At the DFT (PBE) level, NaZnZr<sub>2</sub>F<sub>11</sub> (space group C2/m) shows a magnetization M of 0.0 μ_B/atom.

At the DFT (r2SCAN) level, NbWO4 (space group P21) shows a calculated E<sub>g</sub> of 0.2 eV.